{"compound": "B4NP2As", "space_group": "#8", "method": "GFN1-xTB (tight binding)", "volume [Å³ per atom]": 10.6}
{"compound": "AgCuZnSiTeSe3", "space_group": "P1", "method": "PET-OMat-S (machine-learned potential)", "volume [Å³ per atom]": 24.7}
{"compound": "InGa2AlAs4", "space_group": "P-42m", "method": "PBEsol", "volume [Å³ per atom]": 24.0}
{"compound": "NaPt2S3", "space_group": "R-3m", "method": "r2SCAN0", "volume [Å³ per atom]": 20.3}
{"compound": "B2NP", "space_group": "P3m1", "system": "at 8 GPa", "method": "LDA", "volume [Å³ per atom]": 8.2}
{"compound": "CaRuRhP2", "space_group": "I-4m2", "method": "LAK", "volume [Å³ per atom]": 16.1}
{"compound": "Sn4TiS4Se6", "space_group": "#156", "system": "pressurized to 1 GPa", "method": "HSE06+D3(BJ)", "volume [Å³ per atom]": 22.2}
{"compound": "V2Se", "space_group": "#129", "method": "rVV10", "volume [Å³ per atom]": 16.4}